{"compound": "reaction Ru(tmm)(CO)3* → Ru(CH2C(CH)CH2)(CO)3* + H* on Ru(0001) precovered with 10.1 H per nm²", "system": "1.59 nm² cell, tmm: trimethylenemethane", "method": "rev-vdW-DF2", "remark": "the search may have missed a lower arrangement of the layer", "d(C–H) at the transition state for the bond being cleaved [Å]": 1.57, "ν_imag of the transition state (magnitude, slab frozen) [1/cm]": 793, "net adsorbate charge at the transition state from Bader analysis [e]": -0.71, "zero-point energy correction to the forward activation energy [eV]": -0.16}